Computed values

PBEsol+DMFT predicts that CoNi$_3$ in P$\bar{6}$m2, hexagonal has a largest screened d-shell local moment in the paramagnetic phase of 1.010 μ_B, a maximum equal-time d-shell moment of 1.684 μ_B and a quasiparticle mass enhancement factor m*/m$_b$ of 2.346.